r²SCAN+rVV10 run on clean Ru(0001) surface, reaction Hf(MeCp)2Me(OMe) → Hf(MeCp)2(OMe)* + Me* (Hf(MeCp)2Me(OMe) = methoxo(methyl)bis(methylcyclopentadienyl)hafnium) at a full inhibitor layer of 3-hexyne (bound by hexyne → C6H9* + ½ H2; 3.2 per nm²), less one molecule per cell,, lateral cell area: 1.57 nm² (remark: an unconfirmed saddle) finished: Bader charge on the reacting Ru atom in the transition state = 0.27 e, Bader charge on the reacting Hf atom in the transition state = 2.24 e, Bader charge on the reacting C atom in the transition state = -0.32 e